Simulation summary

Within LAK on r²SCAN geometries, a Ga atom (bonded to 4 O; 3.58 Å from the defect) at an O vacancy (charge 0; the missing O was bonded to 1 Ga and 3 Zn; nearest metals Zn at 1.7 Å, Zn at 1.8 Å, Ga at 1.8 Å, Zn at 2.6 Å and In at 3.4 Å) in amorphous InGaZnO$_{4}$ (a-InGaZnO$_{4}$) (remark: such values missed their lab check; a learned potential made the glass) is found to have a quadrupole coupling C_Q of ⁷¹Ga of 17.4 MHz.